Simulation summary

an extra Cu atom in amorphous Ta39Al14N47 (relaxed from the largest voids, mean over sites) was studied in PBEsol on r²SCAN geometries (remark: the same calculation in r2SCAN missed its lab check; a learned potential made the glass; single hops understate the barrier to diffusion), where its E_m of the easiest single hop equals 1.15 eV and its formation energy of the saddle-point configuration of the lowest-barrier hop, with μ_Cu = E(bulk Cu) equals 2.39 eV.

Within r²SCAN+rVV10, antipolar orthorhombic (Pbca) ZrO2 with Y on 12.5% of the cation sites and compensating vacancies on 3.12% of the O sites, with the dopants clustered on neighbouring sites (stress-free, Zr28Y4O62 cell) is found to have a shortest pseudocubic lattice parameter of 5.084 Å, an intermediate pseudocubic lattice parameter of 5.152 Å and a largest pseudocubic lattice parameter of 5.256 Å.

An oxygen divacancy (VO–VO) in monoclinic gallia (on O bonded to 3 Ga at 1.91 Å on average and O bonded to 3 Ga at 1.87 Å on average, magnetization 1 μB per cell at charge +3 and 0 μB per cell at charge +2, not the lowest-energy form at charge +3) was studied in r²SCAN (remark: one charge is never the lowest (negative U); the pair isn't bound at some charges; one charge would lose its carrier to a band; from an extrapolated curve; such barriers missed their lab check, and real ones can be far lower), where its classical electron-capture energy barrier from the crossing of the configuration-coordinate curves, initial charge +3 equals 0.58 eV and its Marcus electron-capture barrier, q = +3 equals 0.73 eV.

An O atom (bonded to 1 In and 3 Zn at 1.96 to 2.14 Å) in amorphous 3:1:1 indium-gallium-zinc oxide (no defects, quench #4) was studied in LAK on r²SCAN geometries (remark: such values missed their lab check; a learned potential made the glass), where its NQCC C_Q for ¹⁷O equals 3.23 MHz.

Within LAK, MnP-type molybdenum monoarsenide [Pnma] (relaxed using the r2SCAN functional, b the shortest axis and c the longest) is found to have an average carrier speed at the Fermi level of 3.75 ×10⁵ m/s.

dissociative electron capture by gaseous GeH3Cl to give GeH2Cl⁻ and atomic hydrogen was studied in PBE0-D3(BJ)//ωB97X-D3(BJ) (remark: not checked against measurements), where its thermochemical threshold at 0 K equals 1.14 eV.

β-Ga2O3 (C2/m) containing Cl_O defects at 6.3×10²⁰ cm⁻³ (1.11% of all O sites) (periodic array of neutral dopants, site beside 3 Ga (1 of them tetrahedral), at the undoped r2SCAN lattice, no spin-orbit coupling) was studied in TASK on r²SCAN geometries (remark: not checked against measurements), where its Fermi velocity relative to that of the undoped band, corrected for supercell zone folding equals 1, its Fermi-surface spectral weight of the unfolded band equals 98 %, its chlorine admixture in the band at the Fermi energy equals 0.6 % and its percentage contribution of the replaced atom to the undoped band at the Fermi level equals 0.5 %.

a single silicon adatom on the silicon-terminated (011) face of MnP-structured NiSi (unreconstructed surface, lowest-energy termination) was studied in PBEsol + transition-state theory with r²SCAN vibrations (remark: the same calculation in r2SCAN missed its lab check on pure metals' adatoms), where its log10 of the defect diffusivity along [100] in cm²/s at 300 °C equals -8.8.

The reaction OH* + phenol → OPh* + H2O on amorphous Al2O3 with 7.2 OH/nm² (slab cell with a surface area of 1.11 nm²) was studied in ωB97M-V//r²SCAN+rVV10 (remark: r2SCAN+rVV10 missed its lab check on barriers; one patch of a glass that a learned potential made; the slab has a lower form), where its energy of the transition state with respect to the separated reactants equals -0.43 eV.

Within scalar-relativistic Hartree-Fock, an isolated pair of neutral Ti and Zr atoms (lowest electronic state found, relative to the separate atoms) (remark: not checked against measurements) is found to have a pair interaction energy at an interatomic distance of 1.2 Å of 51.60 eV, a pair interaction energy at an interatomic distance of 1.3 Å of 33.80 eV, a pair interaction energy at an interatomic distance of 1.4 Å of 22.26 eV, a pair interaction energy at an interatomic distance of 1.5 Å of 14.78 eV, a pair interaction energy at an interatomic distance of 1.6 Å of 9.938 eV and a pair interaction energy at an interatomic distance of 1.8 Å of 5.215 eV.

the electron-induced heterolytic dissociation SnF2(NH2) → SnF2⁻ + NH2⁺ in the gas phase was studied in PBE0-D3(BJ)//ωB97X-D3(BJ) (remark: not checked against measurements), where its thermochemical threshold at 0 K equals 11.05 eV.

Within r²SCAN, the intrinsic stacking fault on (111) in AlAs [F-43m] (with 2×10²⁰ free electrons per cm³) is found to have an expansion normal to the fault plane of 0.025 Å.

the reaction CHCHCHC* → CCHCHC* + H* on Si-terminated C54-TiSi2(111) was studied in optB88-vdW//rev-vdW-DF2 (remark: not checked against measurements; the surface itself rearranges), where its surface reaction energy ΔE, each adsorbate in its own cell equals 0.35 eV.

the gas-phase insertion Ni(tmeda)Cl2 + SiH2 → Ni(SiH2Cl)(tmeda)Cl (tmeda: tetramethylethylenediamine) was studied in r²SCAN-D4//ωB97X-D3(BJ) (remark: the same calculation in ωB97M-V missed its lab check on transition metals' reaction enthalpies), where its enthalpy of reaction at 298 K equals -253.6 kJ/mol.

Within r²SCAN on HSE06 geometries, a gallium–oxygen divacancy (VGa–VO) in InGaZnO4 (IGZO) [P2/m] (Ga and Zn ordered in rows, charge 0, spin 1/2, on the O site with 2 Ga and 2 Zn at a mean 1.99 Å, about C1 symmetry, nucleus: In with 6 O at 2.10 to 2.26 Å, 4.75 Å from the atom with the most spin) (remark: the isotropic part lacks core polarization) is found to have an isotropic hyperfine coupling constant a_iso for ¹¹⁵In of -24.1 MHz and a ¹¹⁵In dipolar hyperfine coupling T (A∥ = A_iso + 2T) of 0.62 MHz.

Within PBEsol + defect scattering theory, a vacant Ni site (VNi) in Al3 Ni1 [Pnma] (remark: not checked against measurements) is found to have a Δρ_0,avg/c in the dilute limit of 12.5 μΩ cm per at.%.